Crystal	System	Functional	Remark	EB(Hf 4f7/2) (adsorbate-free surface E_vac = 0, calibrated to one experimental line) [eV]
F-terminated amorphous HfO2 (6.7 F nm⁻²)	surface Hf atom (bonded to 3 O and 3 F; 2.7 Å below the adsorbate-free surface's top heavy atom) beside intact adsorbed N2H4, coverage 0.84 per nm²	r2SCAN ΔSCF on r2SCAN+rVV10 geometries	its lab check passed, but had no case like this; one small patch, and a learned potential made the glass; the surface is metastable, as it has a lower form; its calibration, in a metal, may not carry over; a bond of the surface opens; less sure for a transition metal in a compound	22.76